compound & space group & system & functional & remark & result \\
\hline
bare Ir(111) & - & ordered monolayer of the phosphonic acid C6H2F5O3P (R-PO(OH)2 → RPO3H* + ½ H2, R = pentafluorophenyl), 3.14 molecules per nm², 2 per cell & rev-vdW-DF2 & not checked against measurements & work function of the uncoated surface 5.78 eV \\
H-transfer step from adsorbed CH$_{2}$CHCH$_{2}$ to the Rh(100) surface, CH$_{2}$CHCH$_{2}$* → CH$_{2}$CHCH* + H* & - & - & optB88-vdW//rev-vdW-DF2 & not checked against measurements & reaction energy (each species adsorbed separately) -0.04 eV \\
Aurivillius-phase SrBi$_{2}$Ta$_{2}$O$_{9}$ & Cmc2$_{1}$ & In$_\text{Bi}$ defect, with the pure elements as reservoirs & DFT-HSE06 & not checked against measurements & formation energy with Fermi level in mid gap -0.17 eV; most stable charge with Fermi level in mid gap 0.00 e; formation energy with Fermi level at valence band top (charge 0) -0.17 eV \\
gaseous c-C6H12 & - & name: cyclohexane & binary-encounter-Bethe (BEB) theory on G0W0 levels//ωB97X-D3(BJ) & not checked against measurements & total electron-impact ionization cross section at 100 eV 16.6 Å²; total electron-impact ionization cross section at 200 eV 13.0 Å²; total electron-impact ionization cross section at 500 eV 7.54 Å²; total electron-impact ionization cross section at 1000 eV 4.55 Å² \\
protolytic elimination of HF from RuOF$_{4}$ + CH$_{3}$OH to form RuO(CH$_{3}$O)F$_{3}$ in the gas phase & - & - & PBE0-D3(BJ)//ωB97X-D3(BJ) & the same calculation in ωB97M-V missed its lab check on activation energies & activation enthalpy at 298 K (from separated reactants, singlet path) -10.7 kJ/mol \\
H interstitial in amorphous In-Hf-O (In:Hf = 5:1) & - & 155-atom sample no. 1, Fermi level at the conduction band minimum, against ½H2 & DFT-r2SCAN & a learned potential made the glass; not checked against measurements & formation energy at the most stable site (charge +1) -1.25 eV; formation energy at the most stable site (charge -1, counting only the hydride at -1) 1.15 eV; formation energy at the most stable site (charge -1, as a hydroxyl beside two trapped electrons) 0.40 eV \\
NbSi$_{2}$ & P6$_{2}$22 & Ti interstitial migration & PBEsol on r2SCAN geometries & not checked against measurements & migration barrier (along [001]) 0.49 eV; migration barrier (in all three dimensions) 0.69 eV; solution energy at the highest saddle (against bulk Ti) 4.36 eV \\
gas-phase complex formed between NbI$_{5}$ and CH$_{3}$CH(CH$_{3}$)OH before protolysis releases HI and leaves Nb(CH$_{3}$CH(CH$_{3}$)O)I4 & - & singlet & ωB97X-D3(BJ) & - & H-I distance (bond that the reaction forms) 2.87 Å; H-I Mayer bond order (bond that the reaction forms) 0.00 \\
alpha-CaF$_{2}$ & - & O$_\text{F}$–O$_\text{F}$ center, charge +2, Cs but nearly C2v symmetry & DFT-r2SCAN & - & bond length O-O (at the defect) 1.223 Å; net spin moment 2 μB \\
a shorted capacitor of polar (Pca21) Hf0.5Zr0.5O2 (001) between Ta-ended TaN(111) electrodes & - & 8 cation planes thick, ordered alloy, rock-salt TaN strained to fit the film, abrupt single-domain model, polarization counted from cubic fluorite, with 1/2 N added for each outermost cation at its top interface, polarized away from the top interface, at the interface that the polarization points toward & r2SCAN+rVV10 & not checked against measurements; an electrode reconstructed & areal density of contacts from the film's O to the electrode's Ta 10.1 per nm²; shortest length of contacts from the film's O to the electrode's Ta 2.00 Å; mean length of contacts from the film's O to the electrode's Ta 2.13 Å; areal density of contacts from the film's Zr to the electrode's Ta 15.1 per nm²; shortest length of contacts from the film's Zr to the electrode's Ta 2.90 Å; mean length of contacts from the film's Zr to the electrode's Ta 3.31 Å \\
pristine TiN(100) after an uptake of 8.4 O atoms nm⁻² & - & recoil ejection of N from the surface, kick along the outward normal to the N atom, which has 3 N-Ti bonds to the surface and lies 2.26 Å below the highest atom, 0.71 nm² cell at 0 K, one trajectory after a recoil of 10.14 eV & r2SCAN molecular dynamics & - & magnetic moment within the N's atomic spheres (at 93.38 fs) 1.81 μB; magnetic moment within the N's atomic spheres (at 118.64 fs) 1.89 μB; magnetic moment within the N's atomic spheres (at 138.29 fs) 1.91 μB; magnetic moment within the N's atomic spheres (at 157.94 fs) 1.92 μB \\
amorphous SiO$_{2}$ surface with 4.1 fluorine atoms per square nanometer & - & etch step (*O)SiF3 + CF2(g) → SiF3-CF2-*O (CF2 inserting into the Si-O back bond; once the site has reacted with 2 HF), at a site with one Si that starts bonded to F at 1.56, F at 1.57, F at 1.57 and O at 1.60 Å, whose 1.60 Å bond breaks, 1.45 nm² cell & RPBE//r2SCAN+rVV10 & not checked against measurements; an adsorbed atom ends beneath the surface; one patch of a glass that a learned potential made; one site of one small amorphous model; the surface is metastable, as it has a lower form & reaction energy (from the separated reactants to the product, at the best site found) -0.48 eV \\
interstitial hydrogen near the interface between amorphous La$_{2}$O$_{3}$ and the underlying amorphous SiO$_{2}$ & - & 1.6 Å into the amorphous La2O3 from interface 1, bonded to 1 La + 1 O at charge +1, bonded to 3 La at charge -1 & TASK & one site in one model; shallow levels aren't counted; its depth differs with its charge & stable charge with the Fermi level at the VBM of amorphous La2O3 1 e; stable charge with the Fermi level at the CBM of amorphous La2O3 -1 e \\
RuCl3–Cl bond-breaking step RuCl4* → RuCl3* + Cl* on Al-terminated RuAl(100) with 4.7 C2H5 nm⁻² preadsorbed & - & cell cross-section 1.07 nm^2 & rev-vdW-DF2 & this method missed its lab check on clean surfaces' barriers; the barrier may be too high, as the path starts above the reactants' lowest state; the layer rearranges into a higher form than its reference, and a lower one may exist & energy of the transition state relative to the gas-phase reactant -3.73 eV; energy of the transition state less that on the clean surface, both relative to the gas 2.58 eV \\
Si(100)-(2×1), with one H on each dimer atom & - & etch step (*Si)2(*SiH)Si• + SF6(g) → (*Si)2(*SiH)SiF + SF5(g) (the dangling bond taking F from SF6), 1.18 nm² cell & r2SCAN+rVV10 & its k-points omit Γ, so the gap may be too wide & lowest unoccupied level of the slab (after the step, with any gaseous product gone, relative to vacuum) -3.79 eV \\
a-GaZnO (Ga:Zn = 1:2) & - & Ga atom (bonded to 5 O; to 4 O without the defect; 3.44 Å from the defect) at interstitial H (charge -1; as a hydroxyl; nearest metals Zn at 2.4 Å, Zn at 2.5 Å, Zn at 2.6 Å, Zn at 2.6 Å and Ga at 3.2 Å) & DFT-r2SCAN & not checked against measurements; a learned potential made the glass; metals trap two of the electrons, and in HSE06 such forms are almost never as stable as charge +1; includes a lasting rearrangement of the glass; without the cell's charged background, about 0.2 eV higher per unit of positive charge; with the core hole its sign may differ & initial-state Ga 1s binding-energy shift (relative to its element's mean in the defect-free film) -0.40 eV; initial-state Ga 1s binding-energy shift (relative to the same atom without the defect) -0.21 eV \\